Calculated properties

Crystal, Symmetry, Case, Method, Result
Au3Cu3Ta2Te8, R3m, temperature: 300, r2SCAN+rVV10, "c-axis phonon thermal conductivity κph at T = 300 K (Boltzmann transport equation, r²SCAN meta-GGA) 2.02 W/(m K)"
Ga2GeP4Zn, I-4, temperature: 300, r2SCAN meta-GGA, "c-axis phonon thermal conductivity κph at T = 300 K (Boltzmann transport equation, r²SCAN meta-GGA) 56.14 W/(m K); lattice thermal conductivity enhancement on isotopic purification at 300 K (r2SCAN) 9.9 %"
O4Rh2Zn spinel, -, temperature: 300, r2SCAN meta-GGA, "c-axis phonon thermal conductivity κph at T = 300 K (Boltzmann transport equation, r²SCAN meta-GGA) 52.62 W/(m K)"
GaIn3Se3, Pnnm, temperature: 300, r2SCAN meta-GGA, "c-axis phonon thermal conductivity κph at T = 300 K (Boltzmann transport equation, r²SCAN meta-GGA) 1.31 W/(m K)"
CdGa4N4O, Cmc21, temperature: 300, r2SCAN meta-GGA, "c-axis phonon thermal conductivity κph at T = 300 K (Boltzmann transport equation, r²SCAN meta-GGA) 34.06 W/(m K)"
In4Ga4GeSiTe8, P-4, temperature: 300, r2SCAN+rVV10, "c-axis phonon thermal conductivity κph at T = 300 K (Boltzmann transport equation, r²SCAN meta-GGA) 3.17 W/(m K)"
AgCuGeMgTe4, I-4, temperature: 300, r2SCAN+rVV10, "c-axis phonon thermal conductivity κph at T = 300 K (Boltzmann transport equation, r²SCAN meta-GGA) 2.29 W/(m K)"
CdIn3P5Sn, C2221, temperature: 300, r2SCAN+rVV10, "c-axis phonon thermal conductivity κph at T = 300 K (Boltzmann transport equation, r²SCAN meta-GGA) 26.14 W/(m K)"